Computed values

At the WC level, rock-salt SrO in Fm-3m (+3.6% shear strain between [001] and [110]) shows an energy difference ΔE with respect to the unstrained lattice of 3.720 meV/atom and a shear component of the stress tensor of 1.974 GPa.

At the r2SCAN meta-GGA level, Mg3BN3 in P63/mmc (-1% biaxial strain in the (0001) plane) shows an energy difference ΔE with respect to the unstrained lattice of 2.008 meV/atom and a mean biaxial stress (tension positive) of -2.455 GPa.

According to MACE-MPA-0+D3(BJ) (machine-learned potential), 2-MnP4 (ε_biax = +2% in the (010) plane) has an energy difference ΔE with respect to the unstrained lattice of 13.29 meV/atom and a mean biaxial stress (tension positive) of 7.431 GPa.

At the DFT (PBEsol) level, Cs2OsO2F4 in C2/m (under uniaxial strain of +2.4% in the [001] direction) shows an energy difference ΔE with respect to the unstrained lattice of 0.654 meV/atom and an axial stress under uniaxial loading (tensile positive) of 0.451 GPa.

According to DFT-LDA, In3AlS6 in Cm (strained +3.6% in shear between [100] and [010]) (remark: doubtful: the cells may differ in a second way, such as a distortion that only some of them made, so their differences needn't come from the stated change) has an energy difference ΔE with respect to the unstrained lattice of 1.314 meV/atom and a shear component of the stress tensor of 0.939 GPa.

At the WC level, B3As2Sb in I-4m2 (ε_biax = -1% in the (001) plane) shows an energy difference ΔE with respect to the unstrained lattice of 2.729 meV/atom and a mean biaxial stress (tension positive) of -2.817 GPa.

According to PET-MAD-S 1.6 (machine-learned potential), In2Ga2Sb3As in P3m1 (ε_biax = -3% in the (0001) plane) has an energy difference ΔE with respect to the unstrained lattice of 17.09 meV/atom and a mean biaxial stress (tension positive) of -3.106 GPa.

According to HSE06 hybrid DFT, Hg6ZnS2Se5 in R3m (+3.38% shear strain between [0001] and [1-100]) has an energy difference ΔE with respect to the unstrained lattice of 1.582 meV/atom and a shear component of the stress tensor of 0.544 GPa.

At the MACE-MPA-0 (machine-learned potential) level, Heusler MnPd2In (ε_biax = -0.75% in the (001) plane) shows an energy difference ΔE with respect to the unstrained lattice of -0.126 meV/atom and a mean biaxial stress (tension positive) of 0.168 GPa.

According to DFT (PBEsol), rhombohedral BaTiO3 in R3m (+1.5% uniaxial strain along [11-20], other dimensions held) has an energy difference ΔE with respect to the unstrained lattice of 2.025 meV/atom and an axial stress under uniaxial loading (tensile positive) of 3.743 GPa.

According to PET-OMat-S+D3(BJ) (machine-learned potential), Al3PAs2 in P3m1 (ε_biax = +1.6% in the (0001) plane) has an energy difference ΔE with respect to the unstrained lattice of 5.757 meV/atom and a mean biaxial stress (tension positive) of 2.581 GPa.

According to r2SCAN meta-GGA, In2GaAlP4 in Pm (under uniaxial strain of -3% in the [010] direction, other dimensions fixed) has an energy difference ΔE with respect to the unstrained lattice of 9.401 meV/atom and an axial stress under uniaxial loading (tensile positive) of -4.465 GPa.

At the PET-OMAD-S (machine-learned potential) level, Ti2GaGe3 in Amm2 (ε_biax = +2.4% in the (001) plane) shows an energy difference ΔE with respect to the unstrained lattice of 14.13 meV/atom and a mean biaxial stress (tension positive) of 5.755 GPa.

According to DFT (PBEsol), Pb2CdSn2S5 in R-3m (ε_biax = +1.5% in the (0001) plane) has an energy difference ΔE with respect to the unstrained lattice of 2.908 meV/atom and a mean biaxial stress (tension positive) of 1.300 GPa.

According to HSE06 hybrid DFT, AgCuZnGeTe4 in I-4 (ε_biax = -0.75% in the (001) plane) has an energy difference ΔE with respect to the unstrained lattice of 0.636 meV/atom and a mean biaxial stress (tension positive) of -0.462 GPa.

According to DFT (PBEsol), CuGaCl4 in I-4 (ε_biax = +1% in the (001) plane) has an energy difference ΔE with respect to the unstrained lattice of 0.099 meV/atom and a mean biaxial stress (tension positive) of 0.062 GPa.

According to DFT (PBEsol), Ba4Hf3O10 in I4/mmm (strained +2.25% in shear between [100] and [001]) has an energy difference ΔE with respect to the unstrained lattice of 1.486 meV/atom and a shear component of the stress tensor of 1.393 GPa.

According to rVV10, Bi3AsSe6 in R3m (+2% biaxial strain in the (0001) plane) has an energy difference ΔE with respect to the unstrained lattice of 5.548 meV/atom and a mean biaxial stress (tension positive) of 1.535 GPa.

At the MACE-MPA-0 (machine-learned potential) level, B2 MnPd in Pm-3m (+1.2% biaxial strain in the (001) plane) (remark: not the ground state) shows an energy difference ΔE with respect to the unstrained lattice of 1.030 meV/atom and a mean biaxial stress (tension positive) of 0.958 GPa.

At the Tersoff (force field) level, wurtzite BeO in P63mc (+0.75% biaxial strain in the (11-20) plane) shows an energy difference ΔE with respect to the unstrained lattice of 1.328 meV/atom and a mean biaxial stress (tension positive) of 3.793 GPa.

According to r2SCAN+D3(BJ), MgLa2TiO6 in C2/m (under uniaxial strain of +2.4% in the [001] direction) has an energy difference ΔE with respect to the unstrained lattice of 5.951 meV/atom and an axial stress under uniaxial loading (tensile positive) of 6.646 GPa.

According to PET-MAD-S 1.6+D3(BJ) (machine-learned potential), β-cristobalite SiO2 in I-42d (-1% uniaxial strain along [110]) has an energy difference ΔE with respect to the unstrained lattice of 0.387 meV/atom and an axial stress under uniaxial loading (tensile positive) of -0.699 GPa.

At the r2SCAN meta-GGA level, tetrarooseveltite (BiAsO4) (ε_biax = -0.5% in the (110) plane) shows an energy difference ΔE with respect to the unstrained lattice of 0.378 meV/atom and a mean biaxial stress (tension positive) of -0.959 GPa.

At the DFT (PBEsol) level, SiGeN2O in P1 (+1.5% biaxial strain in the (001) plane, other dimensions held) shows an energy difference ΔE with respect to the unstrained lattice of 4.577 meV/atom and a mean biaxial stress (tension positive) of 3.961 GPa.